Computed values

According to PBEsol ΔSCF on r²SCAN+rVV10 geometries, an O atom (in a molecule with no bond to the surface; bonded to B and C; accepting an H bond from O; one of 3 alike) of intact adsorbed B(OMe)3 on α-cristobalite SiO₂(101) surface with 4.9 single silanol groups per nm² (surface concentration Γ = 0.61 nm⁻²) (remark: not checked against measurements) has a core-level O 1s binding-energy shift (relative to O bonded to B and C in gaseous B(OMe)3) of 0.69 eV. At the r²SCAN+rVV10 level, the reaction Si-O + HF → Si-F + H-O of one molecule with one Si-O bond in amorphous Na₂Si₂O₅ network (site selected as typical, Si–O distance 1.64 Å, first shell of 4 O for the attacked Si and 2 Si for the leaving O, Si–O–Si = 130°) (remark: a learned potential made the glass; other bonds change too; the highest of 2 saddles) shows a transition-state ΔZPE with respect to the free molecule and the bare glass of 0.07 eV.